Calculations on Mg6In2N [P4/mmm] with r²SCAN (remark: doubtful: the average over energy may be far from the value at the Fermi level itself, and can even change the other way) yield a density of states within about 0.2 eV of the Fermi energy of 0.293 states/eV per atom. With SCAN, we obtain for TiIrPt2 [No. 123] a density of states within about 0.2 eV of the Fermi energy of 0.485 states/eV per atom and a mean magnitude of the group velocity on the Fermi surface of 4.651 10⁵ m/s. Calculations on LaRh2Si2N [No. 139] (+1.5% biaxial strain in the (100) plane) with HISS yield a density of states within about 0.2 eV of the Fermi energy of 0.249 states/eV per atom, an energy difference ΔE with respect to the unstrained lattice of 6.732 meV per atom and an average in-plane normal stress (+ tensile, − compressive) of 4.560 GPa. With HSEsol, we obtain for La2NiGa3 [Pmm2] a density of states within about 0.2 eV of the Fermi energy of 0.509 states/eV per atom. Calculations on antiperovskite Ca3AuN (-2.4% uniaxial strain along [001]) with MS-PBEl yield a density of states within about 0.2 eV of the Fermi energy of 0.529 states/eV per atom, an energy difference ΔE with respect to the unstrained lattice of 4.699 meV per atom and a σ (uniaxial, tension positive) of -2.588 GPa. Calculations on V4C3 [No. 65] with HSE12s yield a density of states within about 0.2 eV of the Fermi energy of 0.440 states/eV per atom. With r²SCAN, we obtain for orthorhombic OsB2 [Pmmn] (+1% biaxial strain in the (001) plane) a density of states within about 0.2 eV of the Fermi energy of 0.187 states/eV per atom, a direction-averaged Drude plasma frequency of 4.516 eV, a product of resistivity and electron mean free path, averaged over directions of 16.22 10⁻¹⁶ Ω m², an energy difference ΔE with respect to the unstrained lattice of 3.839 meV per atom and an average in-plane normal stress (+ tensile, − compressive) of 6.540 GPa. Calculations on CrB-type ZrSi with vdW-DF2 yield a density of states within about 0.2 eV of the Fermi energy of 0.311 states/eV per atom. Calculations on Ti3AuN [No. 221] (+2% biaxial strain in the (001) plane) with MS1 yield a density of states within about 0.2 eV of the Fermi energy of 0.558 states/eV per atom, a near-E_F spin polarization of 41.06 %, a largest local magnetic moment (spin contribution) of 0.396 Bohr magnetons, an energy difference ΔE with respect to the unstrained lattice of 5.767 meV per atom and an average in-plane normal stress (+ tensile, − compressive) of 5.169 GPa. Calculations on YCuInGa4 [No. 123] with r²SCAN yield a density of states within about 0.2 eV of the Fermi energy of 0.360 states/eV per atom. With optB86b-vdW, we obtain for purple plague (AuAl2) [No. 225] (-1.5% biaxial strain in the (111) plane) a density of states within about 0.2 eV of the Fermi energy of 0.302 states/eV per atom, a mean magnitude of the group velocity on the Fermi surface of 10.65 10⁵ m/s, an energy difference ΔE with respect to the unstrained lattice of 4.012 meV per atom and an average in-plane normal stress (+ tensile, − compressive) of -2.506 GPa. Calculations on PdAuAgIn [I-4m2] (-2.4% biaxial strain in the (100) plane) with r²SCAN yield a density of states within about 0.2 eV of the Fermi energy of 0.338 states/eV per atom, a mean magnitude of the group velocity on the Fermi surface of 10.67 10⁵ m/s, an energy difference ΔE with respect to the unstrained lattice of 6.854 meV per atom and an average in-plane normal stress (+ tensile, − compressive) of -3.046 GPa. Calculations on SnSe3 [No. 123] with LAK (remark: doubtful) yield a density of states within about 0.2 eV of the Fermi energy of 0.507 states/eV per atom and a mean magnitude of the group velocity on the Fermi surface of 9.211 10⁵ m/s. With r2SCAN-L, we obtain for VNb4 [No. 166] (on the lattice of VMo4) a density of states within about 0.2 eV of the Fermi energy of 1.456 states/eV per atom. With r²SCAN, we obtain for ScTaMo4 [No. 216] a density of states within about 0.2 eV of the Fermi energy of 0.460 states/eV per atom, a direction-averaged Drude plasma frequency of 4.888 eV and a product of resistivity and electron mean free path, averaged over directions of 13.30 10⁻¹⁶ Ω m². Calculations on NbAgCo3Ni [R3m] (-0.75% biaxial strain in the (0001) plane) with PBEsol yield a density of states within about 0.2 eV of the Fermi energy of 1.045 states/eV per atom, a near-E_F spin polarization of -43.17 %, a largest local magnetic moment (spin contribution) of 0.876 Bohr magnetons, an energy difference ΔE with respect to the unstrained lattice of 1.818 meV per atom and an average in-plane normal stress (+ tensile, − compressive) of -3.414 GPa. With SG4, we obtain for Nb2Sn [No. 65] a density of states within about 0.2 eV of the Fermi energy of 0.602 states/eV per atom. With HISS+SOC, we obtain for TaWSe3S [No. 6] (-0.75% biaxial strain in the (001) plane) a density of states within about 0.2 eV of the Fermi energy of 0.342 states/eV per atom. With rSCAN, we obtain for Ag2CuAl [No. 44] (on the lattice of Ag2CuIn) a density of states within about 0.2 eV of the Fermi energy of 0.298 states/eV per atom and a mean magnitude of the group velocity on the Fermi surface of 11.85 10⁵ m/s. Calculations on Al2Rh [Pmmm] with rev-vdW-DF2 yield a density of states within about 0.2 eV of the Fermi energy of 0.298 states/eV per atom. Calculations on MgVGe [No. 129] (at 2 GPa) with WC yield a density of states within about 0.2 eV of the Fermi energy of 0.535 states/eV per atom. With r²SCAN, we obtain for Mg4CuGa [No. 97] (+3% biaxial strain in the (100) plane, other dimensions held) a density of states within about 0.2 eV of the Fermi energy of 0.345 states/eV per atom, an energy difference ΔE with respect to the unstrained lattice of 11.64 meV per atom and an average in-plane normal stress (+ tensile, − compressive) of 3.130 GPa. With r²SCAN, we obtain for LiBa2TiO6 [Fm-3m] (on the lattice of LiBa2RuO6) (remark: doubtful: two programs disagree under PBEsol) a density of states within about 0.2 eV of the Fermi energy of 0.652 states/eV per atom and a largest local magnetic moment (spin contribution) of 0.515 Bohr magnetons. With HISS+SOC, we obtain for Cu4SnSb [P4/mmm] (on the lattice of Ag4SnSb) a density of states within about 0.2 eV of the Fermi energy of 0.279 states/eV per atom.